- LiBiO3 (space group R-3): HSE06@PBE calculated energy gap 2.71 eV [experiment: LiBiO3 (Pccn): optical gap 1.8 eV (diffuse reflectance)]
- hcp Rh (space group P63/mmc), -0.5% uniaxial strain along [0001]: DFT-PBE calculated energy gap 0.00 eV [experiment: unstrained Rh (phase not stated): band gap 0 eV (a metal, no gap)]
- Al5Co2MnPtIr (space group Pm): DFT-PBEsol calculated energy gap 0.00 eV
- InGa2Al3N6 (space group P3m1): PBE0 calculated energy gap 3.12 eV